zinc-blende gallium(III) arsenide, missing gallium atom (VGa), charge -2, spin 1/2, about C3v symmetry, nucleus: Ga with 4 As at 2.45 to 2.46 Å, 4.73 Å from the atom with the most spin, mean of 3 alike
functional: r2SCAN on HSE06 geometries
remark: sensitive to the k-mesh; the isotropic part lacks core polarization; in a test radical the isotropic part was over 25% off the all-electron value
⁶⁹Ga isotropic hyperfine coupling: -10.8 MHz
b(⁶⁹Ga) (axial hf term, A∥ = a + 2b): -0.34 MHz

wurtzite GaN [P63mc], interstitial N, charge +2, spin 1/2, about C1 symmetry, nucleus: Ga with 4 N at 1.89 to 2.05 Å, 2.77 Å from the atom with the most spin
functional: r2SCAN on HSE06 geometries
remark: the isotropic part lacks core polarization; in a test radical the isotropic part was over 25% off the all-electron value
⁶⁹Ga isotropic hyperfine coupling: 96.7 MHz
b(⁶⁹Ga) (axial hf term, A∥ = a + 2b): 22.2 MHz

IGZO [P2/m], vacancy-tin pair (VGa–SnIn), Ga and Zn ordered in rows, charge -1, spin 1/2, on the In site with 6 O at a mean 2.19 Å, about C1 symmetry, nucleus: Ga with 5 O at 1.81 to 2.14 Å, 2.14 Å from the atom with the most spin
functional: r2SCAN on HSE06 geometries
remark: the isotropic part lacks core polarization; in a test radical the isotropic part was over 25% off the all-electron value
⁶⁹Ga isotropic hyperfine coupling: -48.7 MHz
b(⁶⁹Ga) (axial hf term, A∥ = a + 2b): -1.01 MHz

beta-gallium(III) oxide [C2/m], native oxygen interstitial (O$_\text{i}$), charge -1, spin 1/2, about Ci symmetry, nucleus: Ga with 6 O at 1.93 to 2.15 Å, 2.53 Å from the atom with the most spin, mean of 2 alike
functional: r2SCAN on HSE06 geometries
remark: this charge is never the stable one; the isotropic part lacks core polarization; in a test radical the isotropic part was over 25% off the all-electron value
⁶⁹Ga isotropic hyperfine coupling: -30.6 MHz
b(⁶⁹Ga) (axial hf term, A∥ = a + 2b): -0.87 MHz

zinc-blende gallium(III) phosphide, phosphorus–gallium divacancy (VP–VGa), charge -1, spin 1/2, about Cs symmetry, nucleus: Ga with 4 P at 2.36 to 2.39 Å, 6.78 Å from the atom with the most spin
functional: HSE06 hybrid DFT
remark: this charge is never the stable one; the isotropic part lacks core polarization
⁶⁹Ga isotropic hyperfine coupling: 19.4 MHz
b(⁶⁹Ga) (axial hf term, A∥ = a + 2b): 1.76 MHz